Simulation summary

Within DD-RSH-CAM, Ag<sub>3</sub>Rb<sub>2</sub>CsSb<sub>2</sub> (R-3m) is found to have a calculated band gap of 2.01 eV. AlAg<sub>6</sub> (R-3) was studied in DFT (LDA), where its average volume per atom equals 15.9 Å^3/atom.